Formula & Case & Method & Remark & log10 of the reverse reaction rate per site in s⁻¹ at unit coverages and 300 °C \\
\hline
cleavage of adsorbed SiHCl₃ to adsorbed SiHCl₂ plus adsorbed Cl on Ru/Si-terminated CsCl-type RuSi(110) precovered to 16.5 Ru per nm² & A = 0.97 nm² & harmonic transition-state theory on rev-vdW-DF2 & this method missed its lab check on clean surfaces' barriers; the surface itself rearranges; the program warned about an electronic state; an adsorbed state may be short-lived; the saddle is mainly another motion than the bond's breaking; further bonds break past the saddle & -10.7 \\
Si₃H₈* → SiH₃SiHSiH₃* + H* on the Si-terminated NiSi₂(111) surface with 1.7 PF₃/nm² preadsorbed & A = 1.15 nm² & harmonic transition-state theory on rev-vdW-DF2 & this method missed its lab check on clean surfaces' barriers; an adsorbed state may be short-lived & 0.1 \\